Calculated properties

## amorphous InGaZnO4 with a low mass density of 5.53 g cm⁻³, O atom (bonded to 1 In, 1 Ga and 2 Zn; 3.22 Å from the defect) at an O vacancy (charge +2; the missing O was bonded to 2 In and 1 Ga; nearest metals In at 2.4 Å, In at 2.5 Å, Ga at 2.9 Å, Ga at 3.0 Å and Zn at 3.1 Å)
LAK on r²SCAN geometries results
remark: such values missed their lab check; a learned potential made the glass
NQCC C_Q for ¹⁷O: -2.13 MHz